formula, symmetry, system, theory, remark, result
vapor-phase elimination of atomic H from CHF3 to give CF3, -, -, B2GP-PLYP-D3(BJ)//ωB97X-D3(BJ), not checked against measurements, 0 K bond dissociation energy 4.42 eV
hexagonal MoTe2, -, "Si_Mo, with the pure elements as reservoirs", r2SCAN+rVV10 with HSE06 band edges, not checked against measurements, ΔH_f (E_F = E_VBM + E_g/2) 2.84 eV; ground-state defect charge for E_F − E_V = E_g/2 0.00 e
gaseous Rh(allyl)(C2H4)2, -, -, PBE0-D3(BJ), -, shortest Rh–C bond distance between the central atom and a ligand 2.125 Å; maximum Rh-C distance between the central atom and its ligands 2.169 Å; intrinsic atomic orbital (IAO) charge of the central Rh atom 0.53 e; net atomic charge of the central rhodium atom by Bader partitioning 0.39 e
amorphous InGaZnO4 quenched at 3 K/ps, -, "In atom (bonded to 5 O; to 6 O without the defect; 2.41 Å from the defect) at an O vacancy (charge 0; the missing O was bonded to 1 In and 2 Ga; nearest metals Ga at 1.5 Å, Ga at 1.7 Å, In at 2.4 Å, In at 3.2 Å and Ga at 3.6 Å)", DFT-r2SCAN, not checked against measurements; a learned potential made the glass; with the core hole its sign may differ, initial-state In 1s core-level binding energy shift relative to the In average in the defect-free film 0.04 eV; initial-state ΔBE(In 1s) vs. the same atom without the defect 0.39 eV
gas-phase reaction WOF4 + H2 → W(O)HF3 + HF, -, -, ωB97M(2)//PBE0-D3(BJ), not checked against measurements, enthalpy of reaction at 298 K 120.5 kJ/mol
monoclinic ZrO2, "P2_1/c, monoclinic", "Cu_Zr, charge +1, spin 1, about C1 symmetry, nucleus: Cu with 4 O at 1.80 to 1.84 Å, part of the defect, 1.84 Å from the atom with the most spin", DFT-HSE06, "transition-metal guests' couplings missed their lab check; a lower, rearranged state exists", ⁶³Cu principal hyperfine coupling constant (smallest in magnitude) -32.0 MHz; principal copper-63 hyperfine component of intermediate magnitude -51.9 MHz; ⁶³Cu hyperfine A-tensor eigenvalue with the largest absolute value -64.8 MHz; ⁶³Cu Fermi contact term due to core polarisation -1.76 MHz
"amorphous SiO2 with 4.1 OH per nm², carrying the product of Ru(chd)(CO)3 → Ru(chd)(CO)2* + CO", -, "H2 adsorbed, 1.45 nm² cell, gas at 10 Pa", transition-state theory on HSE06-D3(BJ)//r2SCAN+rVV10, not checked against measurements; one patch of a glass that a learned potential made; the precursor's own reaction is doubtful; the slab has a lower form, "log10 of the equilibrium site occupancy (fraction of sites) by the intact molecule at 250 °C, neglecting reactions -7.4"
reaction Al(iPr-amd)Cl2* → Al(iPr-amd)Cl* + Cl* on Al/Co-terminated CoAl(110), -, "iPr-amd: N,N'-diisopropylacetamidinate", rev-vdW-DF2, this method missed its lab check; the program warned about an electronic state, energy barrier for the surface reaction from the adsorbed initial state 0.15 eV
aqueous cleavage of the Si-Br bond of Si(SiH3)3-Br (a cluster model of silicon after a halogen's etch) by HO2⁻ (keeping its O-O bond), -, "3 further explicit waters, etchant at 1 mol/L, associative path", ωB97M-V/SMD//B3LYP-D4, this method missed its lab check, "electronic energy of the entrance-channel complex relative to the separated-reactant asymptote -26.7 kJ/mol; electronic energy of the adduct intermediate relative to the separated reactants -69.6 kJ/mol; relative electronic energy of transition state 2 (Si-Br scission and H transfer, separated reactants as zero) -55.9 kJ/mol; electronic energy of the post-reaction complex with respect to the separated reactants -132.4 kJ/mol"
BH2⁻ + NCO channel of dissociative attachment to BH2(NCO) in the gas phase, -, -, B2GP-PLYP-D3(BJ)//ωB97X-D3(BJ), not checked against measurements; a ground state's spin is unsure, thermodynamic energy threshold E_thr at 0 K 5.81 eV
Si2H6* → SiH3SiH2* + H* on Ru(0001) precovered with 11.8 Si/nm², -, 1.02 nm² cell, harmonic transition-state theory on rev-vdW-DF2, this method missed its lab check on clean surfaces' barriers; the layer has a lower arrangement that the search missed, log10(k_f/s⁻¹) at 200 °C 10.3; log10(k_f/s⁻¹) at 300 °C 10.6; log10(k_f/s⁻¹) at 400 °C 10.8; log10 of the reactive sticking probability at 300 °C -1.5
amorphous oxide with a metal composition of In:Ga:Zn = 2:1:1, -, "O atom (bonded to 2 In and 2 Zn; 3.21 Å from the defect) at interstitial H (charge +1; as a hydroxyl; nearest metals Ga at 2.4 Å, In at 2.5 Å, Zn at 2.6 Å, In at 2.6 Å and Zn at 3.0 Å)", LAK on r2SCAN geometries, such values missed their lab check; a learned potential made the glass, ¹⁷O quadrupolar coupling constant C_Q 0.96 MHz
"Mo(110), with half a layer of O in threefold hollows (2×1)", -, "reaction Hf(NMe2)4 → C8H23HfN4* + H* (by C-H scission, on the surface's metal atoms; Hf(NMe2)4 = tetrakis(dimethylamido)hafnium), 1.12 nm² cell", optB88-vdW//r2SCAN+rVV10, r2SCAN+rVV10 missed its lab check on barriers; a lower path may exist; crowded by its periodic images; other bonds change too, energy of the transition state with respect to the separated reactants -2.23 eV
h-BN, "P6_3/mmc, hexagonal", "nearest-neighbor H_i–Si_B pair, at the measured lattice, charge 0, C3v symmetry", DFT-PBEsol, -, bond length r(H–Si) in the defect centre 1.463 Å
unsupported (11-20) slab of corundum-type α-Ga2O3 (space group R-3c) containing 6 cation layers, -, "indexed on a 5.0 × 5.0 × 13.4 Å cell, with 4 H2O taken up on each face per 39 Å² cell", PBEsol on r2SCAN+rVV10 geometries, the same calculation in r2SCAN+rVV10 missed its lab check, "γ_surf (mean of both faces, relative to the crystal and free H2O at 0 K) -0.56 J/m2; E_ads per H2O on the clean slab (negative if exothermic) -1.221 eV"
wurtzite GaN, P63mc, interstitial Co, DFT-r2SCAN, -, "closest cobalt–nitrogen distance, charge state +2 2.00 Å; closest cobalt–nitrogen distance, charge state +1 2.04 Å; closest cobalt–nitrogen distance, charge state 0 1.83 Å"
amorphous Si3N4 with 4.3 NH2 and 4.3 NH per nm², -, "reaction [C5H7O2]* + HfCl4 → Cl* + [C5H7O2]HfCl3 at a full inhibitor layer of acetylacetone (enol) (bound by Hacac + NH2* → C5H7O2* + NH3; 3.4 per nm²), less one molecule per cell,, 1.16 nm² cell", ωB97M-V//r2SCAN+rVV10, not checked against measurements; its edge-sharing tetrahedra may be unusually reactive; one patch of a glass that a learned potential made; the separated products may be too high; the slab has a lower form, "reaction energy to the fully separated products, referenced to the separated reactants -0.19 eV"
gaseous AlH2(OH2)⁻, -, "singlet, in loosely held pieces, anion of: aquadihydridoaluminium", ωB97X-D3(BJ), -, Al-H distance (min.) 1.706 Å; distance between the aluminum and oxygen atoms 3.679 Å
sinoite (Si2N2O), -, "nearest-neighbor V_N–Al_Si pair, charge +1, spin 1/2, about C1 symmetry, nucleus: Al with 1 O at 1.67 Å and 2 N at 1.78 Å, part of the defect, 3.67 Å from the atom with the most spin", DFT-HSE06, this charge is never the stable one; not fully relaxed; the isotropic part lacks core polarization, aluminum-27 A-tensor principal value closest to zero -1.17 MHz; principal ²⁷Al hyperfine coupling of second-largest magnitude -2.37 MHz; aluminum-27 A-tensor principal value with the largest magnitude -2.65 MHz
"Sc-doped, O-deficient tetragonal ZrO2 (P42/nmc) with Sc on 6.25% of cation sites and compensating vacancies on 1.56% of O sites", -, "clamped to the polar phase's (111) plane at -3% biaxial strain, in its own lowest orientation, one quasi-random Zr30Sc2O63 cell", r2SCAN+rVV10, "not checked against measurements; the tetragonal cell is distorted, and is tetragonal only on average", short lattice constant of the pseudocubic cell 5.100 Å; intermediate edge length of the pseudocubic cell 5.105 Å; largest pseudocubic lattice parameter 5.236 Å
gaseous MoOCl(NMe2)⁻, -, "doublet, anion of: chloro(dimethylamido)oxomolybdenum", ωB97X-D3(BJ), -, q_Hirshfeld(Mo) 0.27 e; q_Hirshfeld(O) -0.47 e; q_Hirshfeld(Cl) -0.41 e; NMe₂ fragment Hirshfeld charge -0.39 e; Hirshfeld spin population on the Mo atom 0.91; Hirshfeld spin population on the O atom -0.02
NH4⁺-assisted Si–O cleavage by aqueous HF2⁻ in the Si(OSiH3)F2-OSiH3 model of SiO2, -, "3 further explicit waters, etchant at 1 mol/L, its parts already together, an alternative to the lowest path found, associative path", r2SCAN-D4/SMD//B3LYP-D4, this method missed its lab check, Δ‡G at 25 °C (greatest increase from the reactants or any preceding local minimum) 25.4 kJ/mol
4H-SiC, "P6_3mc, hexagonal", "nearest-neighbor F_i–F_i pair, in its lowest form at each charge", DFT-HSE06, the pair may not be bound; not checked against measurements, "ε(0/-2) − E_VBM at ΔV/V = -1.5% (hydrostatic) 2.019 eV; ε(0/-2) − E_VBM at ΔV/V = +1.5% (hydrostatic) 1.997 eV; defect level E(0/-2) − E_v, (001) biaxial strain of -2% 1.837 eV; defect level E(0/-2) − E_v, (001) biaxial strain of +2% 1.992 eV; defect level E(0/-2) − E_v in the most stable orientation, uniaxially stressed along [100] to -1% strain 1.986 eV; defect level E(0/-2) − E_v in the most stable orientation, uniaxially stressed along [100] to +1% strain 2.022 eV"
aqueous cleavage of the Si-N bond of Si(SiH3)(NH2)2-NHSiH3 (a cluster model of silicon-rich nitride) by H3PO4, -, "3 further explicit waters, etchant at 1 mol/L, associative path", ωB97M-V/C-PCM//B3LYP-D4, this method missed its lab check, "ΔG of the reactant complex vs. separated reactants (25 °C) 5.6 kJ/mol; Gibbs free energy of the first intermediate (adduct) relative to the separated reactants at 25 °C -50.9 kJ/mol; ΔG(TS2, 2 H transfers) vs. separated reactants at 25 °C -9.0 kJ/mol; ΔG of the second intermediate vs. separated reactants (adduct, 25 °C) -30.1 kJ/mol; free energy of the third transition state (3 hydrogen transfers) relative to the isolated reactants at 25 °C 27.8 kJ/mol; Gibbs energy of the third reaction intermediate (adduct) minus the summed Gibbs energies of the individual reactants at 25 °C -28.3 kJ/mol"